Simulation summary

A Zn atom (bonded to 4 O; to 5 O without the defect; 3.93 Å from the defect) at an O vacancy (charge +2; the missing O was bonded to 2 In and 1 Zn; nearest metals In at 2.0 Å, In at 2.1 Å, Zn at 2.8 Å, Zn at 3.5 Å and Ga at 3.6 Å) in amorphous form of InGaZnO₄ was studied in r2SCAN (remark: such values missed their lab check; a learned potential made the glass; includes a lasting rearrangement of the glass), where its ⁶⁷Zn NQCC (C_Q) equals -33.8 MHz and its EFG tensor asymmetry equals 0.87.